Calculated properties

antiperovskite InLa₃O by r2SCAN+rVV10 => computed band gap E_g 0.00 eV; vs measured: band gap = 0 eV (perovskite, a metal, no gap)
Na2Pd6B [Fm-3m] by r²SCAN => shear elastic modulus 35 GPa, modulus of elasticity 97 GPa
CoMn [R3̄m] by r²SCAN => density ρ 7.72 g/cm^3, energy relative to the most stable decomposition products 221 meV/atom, cohesive energy E_c 3.95 eV/atom, N(E_F) 0.89 per eV per atom
CdCa₃O₄ [Imm2] by r²SCAN => shear elastic modulus 32 GPa, modulus of elasticity 87 GPa
CuC₃N₃H₅SBr [P2₁/c] by r2SCAN+rVV10 => shear elastic modulus 6 GPa, modulus of elasticity 17 GPa
ZrCa₂O₄ [P4₁22] by Boltzmann equation in r2SCAN => proportion of κ_L due to wave-like phonon tunnelling at 300 K (Boltzmann equation, r2SCAN) 5.15 %, lattice thermal conductivity anisotropy κ_max/κ_min at 300 K (r2SCAN) 1.11, smallest principal value of the lattice thermal conductivity tensor at 300 K calculated with the r²SCAN functional 8.93 W/mK, mean fractional phonon linewidth ⟨Γ/ω⟩ at T = 300 K from r²SCAN 1.4 %, Tr(κ_L)/3 at 300 K from DFT (r2SCAN) and the Boltzmann transport equation 9.26 W/mK
ZnNdCsTe₃ [Cmcm] by HSE (remark: 4f levels left out) => computed band gap E_g 2.10 eV
Al₃NiMg [P2₁/m], (302̄) surface plane, spin polarisation off by r²SCAN => γ_surf 1.27 J m-2